Crystal & System & Theory & Remark & ¹¹⁵In C_Q [MHz] \\
\hline
amorphous form of In2O3 & In atom (bonded to 6 O at 2.09 to 2.41 Å), pristine structure from quench run 1 & r2SCAN with semicore states & such values missed their lab check, which had only other elements; a learned potential made the glass & 280 \\
amorphous InGaZnO4 (cooled at 3 K/ps) & In atom (bonded to 6 O; 2.61 Å from the defect) at interstitial H (charge +1; as a hydroxyl; nearest metals In at 2.6 Å, Zn at 2.6 Å, In at 2.6 Å, Ga at 2.7 Å and Zn at 2.9 Å) & HSE06 on r2SCAN geometries & such values missed their lab check, which had only other elements; a learned potential made the glass; includes a lasting rearrangement of the glass & -192 \\